Simulation summary

| formula | symmetry | case | method | result |
|---|---|---|---|---|
| monoclinic La3Y2ScTe6 (100) surface | C2/m, monoclinic | LaYTe-terminated, with Te beneath | r2SCAN+rVV10 | mean of the two principal surface stresses (tension positive) 2.2 N/m |
| tetragonal Sc2Mg2Ag2AuZn (100) surface | P-4m2, tetragonal | ScMgAgAu-terminated, with ScMgAgZn beneath and, on the other side, ScMgAgZn-terminated, with ScMgAgAu beneath | r2SCAN | average surface energy 1.18 J m⁻²; mean tensile surface stress τ (in-plane average) 0.9 N/m |